ZnBr_ads → Zn_ads + Br_ads on the (110) surface of molybdenum was studied in optB88-vdW//rev-vdW-DF2 (remark: this method puts whole depositions too far uphill), where its energy of reaction with all species adsorbed separately equals -0.58 eV.
Within optB88-vdW//rev-vdW-DF2, CH<sub>3</sub>CH(CH<sub>3</sub>)CH<sub>2</sub>CH(CH<sub>3</sub>)CH<sub>3</sub>* → CH<sub>3</sub>CH(CH<sub>3</sub>)CH<sub>2</sub>C(CH<sub>3</sub>)CH<sub>3</sub>* + H* on Ru(10-15) (remark: not checked against measurements) is found to have an energy of reaction with all species adsorbed separately of -0.07 eV.
Within r2SCAN+rVV10, the reaction O-H* + GeH4 → O-GeH3* + H2 on a-SiO<sub>2</sub> with a surface OH coverage of 4.1 per nm² (1.45 nm² cell) (remark: not checked against measurements; one patch of a glass that a learned potential made; the slab has a lower form) is found to have an energy change of reaction from isolated reactants to adsorbed products of -0.29 eV, a ΔE<sub>r</sub> for non-interacting reactants going to non-interacting products of -0.23 eV and a byproduct desorption energy, E<sub>des</sub> of 0.06 eV.
The etch step (*Si)2(*SiF)SiF → the surface without it + SiF2(g) (SiF2 leaving, with its neighbour's F; once the site has reacted with 1 F2) on bare Si(100), with buckled dimers (p(2×2)) (1.18 nm² cell) was studied in RPBE//r2SCAN+rVV10 (remark: not checked against measurements; for the first to leave a perfect terrace; it's only for a move to another site; its electronic state is in doubt; other bonds change too), where its reaction energy with the products still adsorbed equals 2.84 eV.